Computed values

Task: estimate the rVV10 result for MoPt3Se2Te6 (P3m1).
Answer: frequency of the lowest Γ-point optical mode (negative values denote imaginary frequencies) 11.75 cm⁻¹

Q: What does PBEsol give for Cd5MgS3Se3 (P3m1)?
A: The frequency of the lowest Γ-point optical mode (negative values denote imaginary frequencies) is 23.19 cm⁻¹.

Q: What does PET-MAD-S 1.6 (machine-learned potential) give for CdHgTe2 (R3m)?
A: The frequency of the lowest Γ-point optical mode (negative values denote imaginary frequencies) is 10.67 cm⁻¹.

Task: estimate the PBEsol result for Ag3Ga2Sr (P6/mmm).
Answer: frequency of the lowest Γ-point optical mode (negative values denote imaginary frequencies) 60.15 cm⁻¹, ρph(300 K) in the ab plane 31.16 μΩ cm, e-ph resistivity at room temperature (I ∥ c) 17.86 μΩ cm, electron-phonon mass enhancement parameter λ 0.539 and electron mean free path at room temperature 5.777 nm